formula & system & functional & remark & result \\
\hline
zinc-blende gallium(III) phosphide & O(P), lowest formation energy configuration for each q & r²SCAN & not checked against measurements & (0/−) acceptor level above the valence band 1.19 eV; pressure coefficient of ε(0/-1) − E_V -20 meV/GPa; shift per unit pressure of the (0/-1) trap depth measured from the conduction band edge, E_C − E_T 1 meV/GPa \\
isolated tungsten adatom on an unsupported 2H-WSe2 monolayer & - & r²SCAN+rVV10 with spin–orbit coupling & the same atoms are lower as another defect; such values missed their lab check & (0/−) acceptor level above the valence band 1.16 eV; (0/−) acceptor level below the conduction band 0.25 eV; CTL (0/-1) w.r.t. vacuum -3.93 eV; (−/2−) double acceptor level above the valence band 1.87 eV; (−/2−) double acceptor level below the conduction band -0.45 eV; CTL (-1/-2) w.r.t. vacuum -3.22 eV \\